Calculated properties

[rev-vdW-DF2] α-cristobalite SiO2(101) with 4.9 single silanols per nm², band of the Si-O stretch of O bonded to Hf and Si (mixed with the Hf-O stretch of O bonded to Hf and Si; one mode per cell) at the reacting site after the step O-SiMe3* + HfCl4 → O-HfCl3* + SiMe3Cl (earlier: SiMe3(NMe2) binds at O-H and loses NMe2 as HNMe2), 1.6 nm² cell (remark: such values missed their lab check in r2SCAN+rVV10; the product may have lower forms): harmonic wavenumber = 999 cm-1
[rev-vdW-DF2] hydroxylated monoclinic HfO2(-111), with 2.3 terminal OH and 2.3 bridging OH per nm², band of the O-H stretch of OH bonded to Hf (one mode per cell) at the reacting site before the step OH* + MeSO3H → O3SMe* + H2O, 1.3 nm² cell (remark: such values missed their lab check in r2SCAN+rVV10): harmonic wavenumber = 3684 cm-1